Simulation summary

CrAl2, thin (001)-oriented layer, around 12 angstroms thick, outermost aluminum swapped out for gallium | hybrid DFT (HSE06) | calculated band-gap energy 0.0 eV
Mn6Ga5Al (Cmmm) | PET-OMat-S (machine-learned potential) | formation energy from the elements -0.2 eV per atom
LaYAg2O2 (Imma) | SevenNet-l3i5 (machine-learned potential) | V/N 21 Å³ per atom
Mg5BeNiO8 (Immm) | hybrid DFT (HSE06) (remark: doubtful) | reciprocal of the direction-averaged inverse hole effective mass 1.757 m₀
FePt2Ga (I4/mmm) | DFT (r2SCAN) | compression modulus 209 GPa
Zr3Ta3Si2Ge (P-62m) | hybrid DFT (HSE06) | calculated band-gap energy 0.0 eV
Ra2TeH2 (I4/mmm), (101)-oriented surface, thickness t = 12.7 Å | HSEsol | calculated minimum vertical band gap 2.302 eV
Ba2PdTe (Imma) | PET-OMAD-S+D3(BJ) (machine-learned potential) | V/N 36 Å³ per atom
ScTi2Ir9 (P4/mmm), neutral Ir vacancy defect (Vac_Ir) (site 1 of 4), vs. pure elements, 48 atoms/cell | SOGGA11 (remark: doubtful: it includes the strain energy of another functional's geometry) | formation enthalpy 2.0 eV
KCN (Pmmn), (001) surface, 5.3 Å film | r2SCAN+rVV10 | valence band maximum below the vacuum level 6.6 eV
MnCr2Co6Ge3 (C2/m) | N12 (remark: doubtful: it includes the strain energy of another functional's geometry) | formation energy from the elements -0.2 eV per atom
MgSiO3 ilmenite, Pt substituting for Mg (Pt_Mg), on 1 of 8 sublattice sites | r2SCAN+rVV10 | total spin moment per cell 2 Bohr magnetons | largest local magnetic moment (spin contribution) 1.271 Bohr magnetons
Cs2MnBr6 (Fm-3m), In substituting for Mn, 1 in 4 | PBEsol+DMFT | largest long-lived d-shell local moment in the paramagnetic state 3.430 Bohr magnetons | maximum short-time (τ = 0) d-shell moment 3.634 Bohr magnetons
CsScCdCl6 (P312), (11-20) surface, 13.3 Å film | DFT-LDA | electron affinity χ 4.2 eV
WPt2Ni2 (C2/m), (110) surface, 9.5 Å film | hybrid DFT (HSE06) (remark: doubtful: it includes the strain energy of another functional's geometry) | γ_surf 2.7 J m⁻²
Cs2IrOCl5 (Cmcm), (001)-oriented surface, thickness t = 12.9 Å | DFT-LDA | electron affinity χ 5.2 eV
Cu2CdGeSe2S2 (Fmm2) | DFT-LDA | strong-absorption onset (α = 10 μm⁻¹) 1.298 eV | spectral reflectance at 589 nm 27.46 % | 589 nm refractive index 2.868 | extinction coefficient at 589 nm 0.924 | 193 nm refractive index 2.022 | extinction coefficient at 193 nm 1.959
Ba2CaRuO6 (Fm-3m) | DFT (PBEsol) (remark: not the ground state) | density of electronic states g(E) within roughly 0.4 eV on either side of the Fermi level 0.414 states/eV per atom | spin polarization near the Fermi level 55.63 % | largest local magnetic moment (spin contribution) 0.999 Bohr magnetons
La3PdGa3Ge2 (P-62m), (10-10) surface, 18.8 Å film | DFT (PBEsol) | γ_surf 1.0 J m⁻²
Ta2Pt9Al (P4/mmm), Ti substituting for Ta (Ti_Ta), on 1 of 4 sublattice sites | DFT (PBEsol) | density of electronic states g(E) within roughly 0.4 eV on either side of the Fermi level 0.587 states/eV per atom
Pb8Cd2TeS3Se6 (Pm) | DFT (r2SCAN) | reciprocal of the direction-averaged inverse hole effective mass 0.258 m₀
RhPtNi2 (I-4m2) | MACE-MPA-0 (machine-learned potential) | V/N 13 Å³ per atom
GaN, Cl substituting for N (Cl_N), with 12.5% chlorine | hybrid DFT (HSE06) | calculated widest DOS gap near the Fermi level EF 1.171 eV | calculated ε(lowest unoccupied) − ε(highest occupied) 0.691 eV; vs experiment: undoped GaN (wurtzite, P63mc): band gap = 3.39 eV (298 K)
SrI4 (P-1), neutral interstitial I (I_i), supercell of 30 atoms | hybrid DFT (HSE06) | maximum atomic displacement in the host lattice 2.151 Å
CoNi5S8 (F-43m), Se substituting for S (next to 4 Ni), 6.25% Se | DFT-LDA | density of electronic states g(E) within roughly 0.4 eV on either side of the Fermi level 0.615 states/eV per atom
MgMn2Zn3Se6 (P-62m) | BLYP | magnetic moment 0.8 μB/atom
SnPt3S8 (P2/m) | rVV10 | reciprocal of the direction-averaged inverse hole effective mass 0.695 m₀ | VRH shear modulus G 29.31 GPa | isotropic Young's modulus in the Voigt–Reuss–Hill (VRH) scheme 72.79 GPa | Poisson's ratio (Voigt–Reuss–Hill average) 0.242
NaBC (P63/mmc), (11-20) surface, 4.2 Å film | HISS | calculated minimum vertical band gap 2.194 eV
Zr4CuAs (P4/mcc), Li substituting for Cu (Li_Cu), on 1 of 4 sublattice sites | DFT (PBEsol) | ΔE_sub 1.4 eV
RbTlAu2I4 (I222), (001)-oriented surface, thickness t = 13.0 Å | optB88-vdW (remark: doubtful: the result may owe much to the strain of another method's geometry) | valence band maximum below the vacuum level 6.0 eV
Ta5NbN3 (R3), neutral N vacancy, 36-atom cell | HSE12s | density of electronic states g(E) within roughly 0.4 eV on either side of the Fermi level 0.376 states/eV per atom
Pd3In (Pmmn) | DFT (PBEsol) | V/N 16 Å³ per atom